Simulation summary

| crystal | case | functional | total magnetic moment per atom [μ_B/atom] |
|---|---|---|---|
| Fe2 Si4 Zr3 | (010) surface slab, about 8 Å thick (on the ordered crystal's own axes) | PBEsol | 0.2 |
| Cr2Pt6B | (111) film, about 14 Å thick (on the ordered crystal's own axes) | r²SCAN | 0.8 |